Computed values

* SiO₂(101) (α-cristobalite, 4.9 Cl/nm²), etch step (*O)2SiCl2 + HCl(g) + H2O(g) → (*O)SiCl3 + *OH + H2O(g) (HCl breaking the Si-O back bond, with H2O as the proton's relay; once the site has reacted with 1 HCl), 1.63 nm² surface cell: r2SCAN+rVV10 (remark: this method missed its lab check on barriers) energy barrier from the adsorbed reactants to the transition state 1.51 eV, barrier height relative to the separated reactants 0.85 eV, E(TS) − E(adsorbed products) 0.64 eV, effective activation energy E_a,eff (largest rise from any state to any subsequent state, desorption included) 1.51 eV